First-principles data

At the DFT-PBEsol level, BiAlO3 in I4/mcm shows a formation energy from the elements of -2.19 eV atom⁻¹.
At the Tersoff (force field) level, Ge5Si9 in R3m (+0.75% [0001] uniaxial strain) shows a strain-induced change in total energy of 0.596 meV per atom and a uniaxial normal stress (compression negative) of 1.217 GPa.